IrOCp adsorbed on Ir(100) by RPBE//rev-vdW-DF2 (remark: the same calculation in rev-vdW-DF2 missed its lab check; an adsorbate's ring lies on the surface, and has nearly left its metal; some starts fell apart, so it may be short-lived) => formation energy (against Ir(s), CH4(g), H2O(g) and H2(g)) 6.44 eV
CCCHCHCC on the (100) surface of rhodium by r²SCAN+rVV10//rev-vdW-DF2 (remark: the same calculation in rev-vdW-DF2 missed its lab check) => formation energy (against CH4(g) and H2(g)) 6.49 eV